Simulation summary

Compound & Symmetry & Functional & Result \\
\hline
NaAg$_{3}$Cl$_{2}$I$_{2}$ & C2 & DFT-PBEsol & volume 30.2 Å³ per atom \\
RbNaBr$_{2}$ (rubidium sodium bromide) & R-3m & PET-OMat-S (machine-learned potential) & formation energy -1.75 eV per atom \\
CaMg$_{3}$H$_{4}$As$_{4}$ & P2 & TM & volume 18.0 Å³ per atom \\
Ag$_{2}$CdSiSSe$_{3}$ & Cm & hybrid DFT (HSE06) & calculated band gap 1.50 eV \\